First-principles data

amorphous HfO2 with 6.7 OH per nm², carrying the product of O-H* + MoCp2H2 → O-MoH(C5H5)2* + H2, reaction MoH(C5H5)2* + H2 → MoH2(C5H5)* + CpH, 1.19 nm² cell, gas at 10 Pa
functional: transition-state theory on rev-vdW-DF2//r²SCAN+rVV10
remark: not checked against measurements; a lower path may exist; one patch of a glass that a learned potential made; the reference surface relaxed to a lower form; with estimated vibrations
log10 k_fwd (k_fwd in s⁻¹, adsorbed reactant) at 250 °C: -3.8

Cu(111) (clean surface), reaction Hf(NMe2)4 → Hf(NMe2)3* + NMe2* (Hf(NMe2)4 = tetrakis(dimethylamido)hafnium) at a full inhibitor layer of isopropanol (bound by iPrOH → C3H7O* + ½ H2; 3.4 per nm²), less one molecule per cell,, 1.48 nm² surface unit cell, gas-phase pressure of 10 Pa
functional: transition-state theory on rev-vdW-DF2//r²SCAN+rVV10
remark: not checked against measurements; an unconfirmed saddle; the inhibitors move aside, over an unknown barrier; with estimated vibrations
log10 k_fwd (k_fwd in s⁻¹, adsorbed reactant) at 250 °C: -4.8